compound & case & functional & remark & result \\
\hline
Zr_Si in tetragonal MoSi2(110) (Mo/Si termination, site depth 2.3 Å) & relaxed Zr position: off-site & BEEF-vdW on rescaled rev-vdW-DF2 geometries & the same calculation in rev-vdW-DF2 missed its lab check on pure metals; a host atom moved far off its site & substitution energy E_sub (Zr on the Si site, elemental solid reference states) 1.47 eV; energy of segregation from the corresponding site 4.5 Å deep to this site (negative if favorable) -0.46 eV \\
one Rh atom filling a single Zr vacancy 1.1 Å beneath the Si-terminated (021) facet of ZrSi2 & cell axes ordered c < a < b & r2SCAN+rVV10 on rescaled rev-vdW-DF2 geometries & the same calculation in rev-vdW-DF2 missed its lab check on pure metals & substitution energy E_sub (Rh on the Zr site, elemental solid reference states) 1.13 eV; energy of segregation from the corresponding site 4.6 Å deep to this site (negative if favorable) -1.50 eV \\
single Sn dopant replacing a host atom 4.4 Å under the Ru(10-11) surface & - & RPBE on rescaled rev-vdW-DF2 geometries & the same calculation in rev-vdW-DF2 missed its lab check on pure metals & substitutional defect formation energy with chemical potentials from solid α-Sn and solid Ru 0.80 eV \\
C49-TiSi2(021), Si-terminated, with one top-plane Si replaced by Ta & a shortest, c intermediate, b longest axis & rev-vdW-DF2 & this method missed its lab check on pure metals; the real surface would probably be partly covered by its own adatoms; metastable, as the impurity lies lower away from the site & substitution energy E_sub (Ta on the Si site, elemental solid reference states) 1.93 eV; energy of segregation from the corresponding site 5.4 Å deep to this site (negative if favorable) 0.47 eV \\